Computed values

- SnSrHf2O6 (tin strontium hafnium oxide) [P4/mmm, #123]: SevenNet-0 (machine-learned potential) GH 83.58 GPa, modulus of elasticity (Hill average) 215.6 GPa, c11 327.3 GPa, c12 96.57 GPa, c13 91.21 GPa, c33 324.4 GPa
- Cs3AuSe [P63/mmc]: r2SCAN meta-GGA calculated density 4.047 g cm⁻³, mean nearest-neighbour (NN) spacing 3.540 angstrom, lattice parameter along the a axis 8.427 angstrom, c 9.002 angstrom, avg. NN distance at the Se site (6 neighbors) 3.371 angstrom
- HfSSe [P2/m, #10], uniaxial strain ∥ [001]: +1%: PET-OMat-S+D3(BJ) (machine-learned potential) lowest ω_opt(Γ) (< 0 if imaginary) 60.53 cm^-1
- Mg3F2Br4 [I4/mmm, #139]: GGA-PBEsol atomic volume 25 Å3/atom
- bcc Ta: GGA-PBEsol DOS near EF (about ±0.2 eV) 1.355 states/eV per atom, mean Fermi velocity ⟨vF⟩ 5.899 10⁵ m/s
- Si2N2O [Cmc21, #36], uniaxial strain ∥ [100]: +1%: DFT-LDA computed Eg (direct) 4.866 eV
- Ta2WMo3C6 (tantalum tungsten molybdenum carbide) [Cm, #8]: GGA-PBEsol (remark: doubtful: it includes the strain energy of another functional's geometry) formation energy per atom -0.2 eV/atom
- SnZn3O4 (tin zinc oxide) [Cm, #8]: DFT-LDA me* 0.61 mₑ
- GeBi2Sb2Te7 [P-3m1], +2% biaxial strain in the (0001) plane: DFT-LDA strain energy 5.824 meV atom⁻¹, direction-averaged in-plane stress σip (positive for tension) 1.467 GPa
- LiLaIn6 [P4/mmm], +3% uniaxial strain along [110], other dimensions held: RPBE DOS near EF (about ±0.2 eV) 0.485 states/eV per atom
- Y-Al-Ga compound YAlGa [Cmcm, #63]: SevenNet-l3i5 (machine-learned potential) lowest ω_opt(Γ) (< 0 if imaginary) 69.09 cm^-1
- TiGeO4 [Cmmm, #65]: vdW-DF-cx atomic volume 10 Å3/atom